Computed values

With PBEsol, we obtain for the neutral iridium self-interstitial in IrAl5 (No. 140) (Al-rich case, periodic cell with 48 atoms) a formation energy of 1.37 eV.
With r²SCAN, we obtain for an α-nickel monosulfide(10-10) slab (No. 194) (5.9 Å thin film) a density of states within about 0.2 eV of the Fermi level of 0.520 states/eV per atom.